Calculated properties

Compound & Space group & System & Method & Remark & Result & expt. \\
\hline
alpha-gallium oxide & R-3c & - & GGA-PBE & - & net magnetic moment μ 0.00 μB per atom & - \\
ErRhIn & P-62m & - & GGA-PBE & - & ρ_calc 10.11 g/cm³; energy relative to the most stable decomposition products -14 meV per atom; density of states at the Fermi energy 0.64 per eV per atom & - \\
Ar4CsKTe & P-6m2 & - & HSE & - & calculated bandgap energy 2.42 eV & - \\
BaRu2P2 & I4/mmm & - & GGA-PBE & - & bulk elastic modulus 90 GPa & - \\
Eu2Sn & P63/mmc & - & r²SCAN+rVV10 & the magnetic order is undecided & maximum atomic magnetic moment μ_max 7.03 Bohr magnetons; net magnetization 1.74 T; abs(P(E_F)) 86 %; energy of the lowest non-ferromagnetic order relative to the ferromagnetic state 4 meV per magnetic atom & - \\
SrIr2Ge2 & I4/mmm & - & r²SCAN & - & formation energy from the elements -0.72 eV per atom & - \\
La2S3 & Pnma & - & GGA-PBE & - & formation energy from the elements -2.20 eV per atom & formation enthalpy = -1287 kJ/mol (orthorhombic) \\
NaBiBe4N4 & I422 & - & r²SCAN & - & volume per atom 10.8 Å^3/atom & - \\
NiTi(OH)6 & R3 & - & r²SCAN+U+rVV10 & - & ρ_calc 3.24 g/cm³ & - \\
defect chalcopyrite CdAl2Te4 & I-4 & - & GGA-PBEsol & - & formation energy from the elements -0.41 eV per atom & - \\
NiCo2O6 & P-31m & - & r²SCAN & - & volume per atom 10.2 Å^3/atom & - \\
Pa2FeSb4 & P-4m2 & - & r²SCAN+rVV10 & - & net magnetic moment μ 0.00 μB per atom & - \\
CsScSe2 & P6_3/mmc & - & HSE & - & calculated bandgap energy 2.22 eV & - \\
ThHfPt2 & Pnma & no spin & r²SCAN & - & volume per atom 21.5 Å^3/atom & - \\
Ta2V3P & P6_3/mmc & - & r²SCAN & - & volume per atom 14.3 Å^3/atom & - \\
Zr3Fe & C2/m & - & r²SCAN & - & ρ_calc 6.77 g/cm³; energy relative to the most stable decomposition products 77 meV per atom; E_coh 5.43 eV per atom; density of states at the Fermi energy 0.96 per eV per atom & - \\
Al3RhO6 & R-3 & - & r²SCAN+rVV10 & - & volume per atom 9.0 Å^3/atom & - \\
LiFe2F6 & C2 & - & r²SCAN+U & - & net magnetic moment μ 0.78 μB per atom & - \\
calcium iodide (CaI2) & Fd-3m & - & r²SCAN+rVV10 & - & net magnetic moment μ 0.00 μB per atom & - \\
Na2MnIrO6 & R3 & - & r²SCAN & - & net magnetic moment μ 0.00 μB per atom & - \\
NbW8Mo & R3m & - & r²SCAN & - & formation energy from the elements -0.03 eV per atom & - \\
Si3B2C3S2 & P3m1 & - & r²SCAN+rVV10 & - & formation energy from the elements -0.36 eV per atom & - \\
Cs2AuSn & F-43m & no spin & r²SCAN & - & volume per atom 52.5 Å^3/atom & - \\
Sc4Ir2Ga3 & P-3m1 & - & GGA-PBE & - & volume per atom 18.6 Å^3/atom & - \\
Cs2CuO2 & P4_2/mbc & - & r²SCAN+rVV10 & - & calculated bandgap energy 0.66 eV & - \\
CrGe2O6 & Amm2 & - & r²SCAN+U & the magnetic order is undecided & net magnetic moment μ 0.22 μB per atom & - \\
Tb2MgGe2 & P4/mbm & - & GGA-PBE & - & formation energy from the elements -0.78 eV per atom & - \\
marcasite-type nickel diantimonide & - & - & r²SCAN+rVV10 & - & formation energy from the elements -0.21 eV per atom & formation enthalpy = -74.1 kJ/mol (ε) \\
PbS & R3m & - & r²SCAN & - & ρ_calc 4.76 g/cm³; energy relative to the most stable decomposition products 125 meV per atom; E_coh 3.43 eV per atom & PbS (Fm-3m): cohesive energy = 574.2 kJ/mol, or 2.976 eV per atom (standard enthalpy of atomisation at 298 K); PbS (cubic, Fm-3m): density = 7500 kg/m³ (299 K) \\
MnPdTe2 & P-3m1 & - & r²SCAN & - & maximum atomic magnetic moment μ_max 4.12 Bohr magnetons; net magnetization 0.48 T; abs(P(E_F)) 14 %; energy of the lowest non-ferromagnetic order relative to the ferromagnetic state 33 meV per magnetic atom & - \\
RbBrCl2 & P4/mmm & - & r²SCAN & - & net magnetic moment μ 0.00 μB per atom & - \\
wurtzite magnesium telluride & P6_3mc & - & HSE06 with spin-orbit coupling & - & calculated bandgap energy 3.12 eV & band gap = 3.49 eV (β, wurtzite, direct) \\